Computed values

Crystal & Symmetry & Case & Theory & Remark & Result \\
\hline
NiSi$_2$ & Fm-3m, No. 225 & Cu at the Si position, 1 in 32 & PET-OMat-S (machine-learned potential) & - & ΔE$_{sub}$ -0.45 eV \\
TiIrGe & Pnma & (010) surface, 3.9 Å film & r2SCAN+rVV10 & doubtful: it includes the strain energy of another functional's geometry & surface energy σ 2.05 J m-2 \\